DFT results

compound; symmetry; system; theory; remark; result
fluorite-type neptunium dihydride; -; (111)-oriented surface, d_slab = 8.9 Å; DFT (PBEsol); not the ground state; surface energy per unit area 1.12 J/m²
ZnVO₃; Cmcm; -; DFT (PBEsol); -; "transverse elastic wave velocity in the polycrystal 2.671 km/s; θD from the mean sound velocity 374.5 K"
C40 CrSi2; P6222; Hf substituting for Cr, 1 in 9; r2SCAN meta-GGA; -; substitution energy E_sub 0.97 eV
ordered Ge₀.₃₇₅Si₀.₆₂₅; I4̄2m; Ga replacing Ge (site 1 of 2), 1 in every 12 substituted; PET-MAD-S 1.6 (machine-learned potential); -; substitution energy E_sub 0.16 eV